Simulation summary

crystal	case	functional	remark	nuclear quadrupole coupling constant C_Q of ¹⁷O [MHz]
amorphous InZnO_x (In/Zn = 2/1)	O atom (bonded to 2 In and 2 Zn; 2.97 Å from the defect) at interstitial H (charge -1; as H on metal; nearest metals In at 1.8 Å, Zn at 2.2 Å, Zn at 2.5 Å, In at 2.7 Å and In at 3.0 Å)	HSE06 on r²SCAN geometries	such values missed their lab check; a learned potential made the glass; usually not the lowest form at this charge; includes a lasting rearrangement of the glass	1.30